DFT results

r2SCAN+rVV10 with independent particles and HSE06's gap predicts that KIn3S5 (R32) has a Abbe number of 13.1.

r2SCAN+rVV10 with independent particles and HSE06's gap gives KSbP2S6 (P21) a Abbe number of 11.4.

r2SCAN with independent particles and HSE06's gap predicts that the hafnium titanium tin oxide HfTiSn₂O₆ (No. 146) has a Abbe number of 15.0, a spread of the onset of absorption between polarisations of 0.25 eV, an electronic permittivity by independent particles of 4.14, a limiting solar efficiency of a film 500 nm thick of 1.8 % and an absorption coefficient at 589 nm of 0.00 per μm.

r2SCAN with independent particles and HSE06's gap gives the cadmium scandium oxide CdSc₂O₄ (No. 62) a Abbe number of 33.0.

r2SCAN with independent particles and HSE06's gap gives the barium lutetium oxide Ba₃Lu₄O₉ (No. 155) a Abbe number of 37.9, a spread of the onset of absorption between polarisations of 0.15 eV, an electronic permittivity by independent particles of 3.84, a limiting solar efficiency of a film 500 nm thick of 0.0 % and an absorption coefficient at 589 nm of 0.00 per μm.

r2SCAN with independent particles and HSE06's gap predicts that the thallium magnesium niobium oxide Tl₄MgNb₂O₈ (No. 162) has a Abbe number of 14.2, a spread of the onset of absorption between polarisations of 0.66 eV, an electronic permittivity by independent particles of 4.31, a limiting solar efficiency of a film 500 nm thick of 1.7 % and an absorption coefficient at 589 nm of 0.00 per μm.

r2SCAN with independent particles and HSE06's gap gives the lithium tantalum niobium oxide Li₂TaNbO₆ (No. 146) a Abbe number of 28.6, a spread of the onset of absorption between polarisations of 0.06 eV, an electronic permittivity by independent particles of 4.49, a limiting solar efficiency of a film 500 nm thick of 0.0 % and an absorption coefficient at 589 nm of 0.00 per μm.

r2SCAN with independent particles and G0W0's gap gives dysprosium sesquisulfide (No. 167) a Abbe number of 19.7, a spread of the onset of absorption between polarisations of 0.02 eV, an electronic permittivity by independent particles of 5.12, a limiting solar efficiency of a film 500 nm thick of 0.0 % and an absorption coefficient at 589 nm of 0.00 per μm. In the lab, Dy2S3 (γ, Th3P4-defect structure, I-43d) shows an electronic permittivity of 7.8.

r2SCAN with independent particles and HSE06's gap predicts that mercury(I) molybdate (No. 13) has a Abbe number of 14.8, a spread of the onset of absorption between polarisations of 0.43 eV, an electronic permittivity by independent particles of 4.60, a limiting solar efficiency of a film 500 nm thick of 1.0 % and an absorption coefficient at 589 nm of 0.00 per μm.

r2SCAN with independent particles and G0W0's gap gives CaMg2P2 (P-3m1) a Abbe number of 11.6, a spread of the onset of absorption between polarisations of 0.11 eV, an electronic permittivity by independent particles of 6.48, a limiting solar efficiency of a film 500 nm thick of 0.5 % and an absorption coefficient at 589 nm of 0.00 per μm.

r2SCAN+rVV10 with independent particles and HSE06's gap predicts that KLaP₂Se₆ (No. 14) has a Abbe number of 9.8.

r2SCAN with independent particles and HSE06's gap gives the lead lanthanum oxide Pb₄La₂O₇ (No. 2) a Abbe number of 14.9, a spread of the onset of absorption between polarisations of 0.16 eV, an electronic permittivity by independent particles of 4.58, a limiting solar efficiency of a film 500 nm thick of 1.2 % and an absorption coefficient at 589 nm of 0.00 per μm.

r2SCAN with independent particles and HSE06's gap predicts that LaMgZnNbN4 (P31) has a Abbe number of 15.5, a spread of the onset of absorption between polarisations of 0.03 eV, an electronic permittivity by independent particles of 6.29, a limiting solar efficiency of a film 500 nm thick of 0.8 % and an absorption coefficient at 589 nm of 0.00 per μm.

r2SCAN with independent particles and G0W0's gap predicts that rutile-type zirconium oxide (No. 136) has a Abbe number of 40.4, a spread of the onset of absorption between polarisations of 0.10 eV, an electronic permittivity by independent particles of 4.12, a limiting solar efficiency of a film 500 nm thick of 0.0 % and an absorption coefficient at 230 nm of 0.00 per μm. Experimentally, ZrO2 (phase not stated) has an electronic permittivity of 4.8 (from refractive index squared).

r2SCAN+U with independent particles and r2SCAN+U's gap gives calcium manganese oxide (No. 148) a Abbe number of 5.3, a spread of the onset of absorption between polarisations of 0.00 eV, an electronic permittivity by independent particles of 5.61, an absorption coefficient at 589 nm of 0.00 per μm and a limiting solar efficiency of a film 50 nm thick of 5.9 %.

r2SCAN with independent particles and HSE06's gap gives Be₄Si₁₁H₂₁ (No. 2) a Abbe number of 11.0, a spread of the onset of absorption between polarisations of 1.67 eV, an electronic permittivity by independent particles of 4.07, a limiting solar efficiency of a film 500 nm thick of 2.1 % and an absorption coefficient at 589 nm of 0.00 per μm.

r2SCAN with independent particles and HSE06's gap gives BaLu2O4 (Pnma) a Abbe number of 45.3.

r2SCAN with independent particles and HSE06's gap gives LaSn₃NbW₃O₁₆ (No. 1) a Abbe number of 19.2, a spread of the onset of absorption between polarisations of 0.13 eV, an electronic permittivity by independent particles of 4.66, a limiting solar efficiency of a film 500 nm thick of 0.5 % and an absorption coefficient at 589 nm of 0.00 per μm.

r2SCAN+rVV10 with independent particles and HSE06's gap predicts that Dy₉S₈F₁₁ (No. 194) has a Abbe number of 21.1, a spread of the onset of absorption between polarisations of 0.02 eV, an electronic permittivity by independent particles of 4.87, a limiting solar efficiency of a film 500 nm thick of 1.9 % and an absorption coefficient at 589 nm of 0.00 per μm.

r2SCAN with independent particles and HSE06's gap predicts that the mercury tantalum niobium oxide Hg₂TaNbO₆ (No. 143) has a Abbe number of 12.7, a spread of the onset of absorption between polarisations of 0.08 eV, an electronic permittivity by independent particles of 4.50, a limiting solar efficiency of a film 500 nm thick of 0.8 % and an absorption coefficient at 589 nm of 0.00 per μm.

r2SCAN+rVV10 with independent particles and HSE06's gap predicts that the sodium dysprosium sulfide NaDyS₂ (No. 166) has a Abbe number of 16.1, a spread of the onset of absorption between polarisations of 0.01 eV, an electronic permittivity by independent particles of 4.94, a limiting solar efficiency of a film 500 nm thick of 0.0 % and an absorption coefficient at 589 nm of 0.00 per μm.

r2SCAN with independent particles and HSE06's gap predicts that sillenite-type Bi₁₂GeO₂₀ has a Abbe number of 19.3, a spread of the onset of absorption between polarisations of 0.00 eV, an electronic permittivity by independent particles of 5.28, a limiting solar efficiency of a film 500 nm thick of 0.0 % and an absorption coefficient at 589 nm of 0.00 per μm.